Calculations on gallium at the indium position (Ga_In) (site 3 of 5) in Sn₃In₅Au₄ (space group Cm, monoclinic) (1 of 15 replaced) with r2SCAN yield a lattice parameter along the a axis of 8.070 Å, a b-axis length of 4.669 Å, a unit-cell parameter c of 15.55 Å, a mean dopant-site bond length (CN = 4) of 2.758 Å and a relative variation of the volume per atom of -0.811 %. With r2SCAN, we obtain for a neutral Mn-on-Ni antisite in Na2MnNiO4 (space group P2/m) (32-atom cell, from the pure elements) (remark: doubtful: two programs disagree under PBEsol) a ΔE_f of -1.8 eV. Calculations on arsenic at the germanium position (As_Ge) in ordered Ge₀.₂Si₀.₈ (space group I4₁/a, tetragonal) (1 of 8 replaced) with optB88-vdW (remark: doubtful: it includes the strain energy of another functional's geometry) yield a ΔE_sub of 0.6 eV. With r2SCAN, we obtain for a neutral vacancy on the zinc sublattice (V_Zn) in ZnPtSc (space group Cmcm, orthorhombic) (36-atom supercell) a near-Fermi-level density of states (DOS, window half-width ≈ 0.4 eV) of 0.476 states/eV per atom. Calculations on a neutral H interstitial in FrNaH2 (space group P4/nmm) (32-atom cell) with PBEsol+SOC yield a largest magnitude of the atomic orbital moment μ_L of 0.001 μB. With PBEsol, we obtain for a neutral zirconium-on-palladium antisite (Zr_Pd) in PdCo₄Zr (space group F-43m, cubic) (24-atom simulation cell, with respect to the elemental phases) a ΔE_f of -0.8 eV. Calculations on the Tl₂CO₃(001) surface (space group C2/m, monoclinic) (6.4-Å-thick slab) with HSE06 yield a computed bandgap of 4.2 eV. With r²SCAN+D3(BJ), we obtain for yttrium at the vanadium position (Y_V) in ilmenite-type VCuO₃ (space group R-3, rhombohedral) (1 of 8 replaced) a computed width of the largest electronic gap close to E_F of 0.291 eV and a computed gap between the highest occupied and lowest unoccupied levels of 0.000 eV. With PET-OMat-S+D3(BJ) (machine-learned potential), we obtain for phosphorus at the ruthenium position (P_Ru) in C54 Al₂Ru (1 of 8 replaced) a ΔE_sub of 3.4 eV. With r2SCAN, we obtain for arsenic at the phosphorus position (As_P) (site 3 of 3) in Ni₄La₂GeP₃ (space group Cmm2, orthorhombic) (1 of 9 replaced) a lattice parameter along the a axis of 5.727 Å, a b-axis length of 5.735 Å, a unit-cell parameter c of 9.777 Å, a mean dopant-site bond length (CN = 5) of 2.473 Å and a relative variation of the volume per atom of 0.831 %. Calculations on the CuNi₂Ru(11-20) surface (space group R3m, rhombohedral) (3.8-Å-thick slab) with GAM (remark: doubtful: it includes the strain energy of another functional's geometry) yield a γ_surf of 2.2 J/m². Calculations on MoNb₄Ta₃ (space group Im-3m, cubic) with HSE12+SOC yield a near-Fermi-level density of states (DOS, window half-width ≈ 0.4 eV) of 0.983 states/eV per atom and a ΔE_mix vs. Im-3m Ta₃Mo₅ and Im-3m Ta₃Nb₅ of 28.82 meV per atom.